At the LDA level, Ir1 Mo1 Rh1 V1 (Pmmm) shows a heat of formation of -0.35 eV/atom. At the r2SCAN level, BaSr2ZnSi2O8 (P-3m1) shows a heat of formation of -3.03 eV/atom. At the r2SCAN level, NbVAl6 (P4/mmm) shows a heat of formation of -0.41 eV/atom. According to SevenNet-l3i5 (machine-learned potential), Au5Pd (R32) has a heat of formation of -0.04 eV/atom.